Simulation summary

| crystal | space group | theory | ΔH_mix relative to Ga₂Al₂NP₃ (Pm) and Ga₂Al₂NAs₃ (Pm) [meV atom⁻¹] |
|---|---|---|---|
| Ga2Al2NAs2P | Pm | GFN1-xTB (tight binding) | -19.21 |